Calculated properties

ThSe2Cl2 (space group #12) (biaxial ε∥ = +1.5%, (001) plane) was studied in rVV10, where its energy relative to the unstrained cell equals 2.597 meV/atom and its mean in-plane stress, positive in tension equals 0.928 GPa.
Within HSE06, A15 Mo3Sn (biaxial ε∥ = -1%, (001) plane) is found to have a volume of 16.0 Å³ per atom.
Within BEEF-vdW, Co3CuAl2 (space group #99) is found to have a volume of 11.9 Å³ per atom.
Within HSE06, Mn4GaC (space group I422) (remark: not the ground state; doubtful) is found to have a lowest optical phonon at the zone centre (negative if imaginary) of -141.8 cm⁻¹.